DFT results

indium(III) telluride (space group Cmc21), biaxial ε_∥ = -0.5%, (001) plane by HSE12 -> calculated smallest direct gap 1.194 eV; vs measured: unstrained In2Te3 (F-43m): smallest direct gap 1.14 eV (298 K)
C8H7BrO2 (space group P-1), biaxial ε_∥ = -2%, (001) plane by HSE06+D3(BJ) -> electron effective mass 6.40 electron masses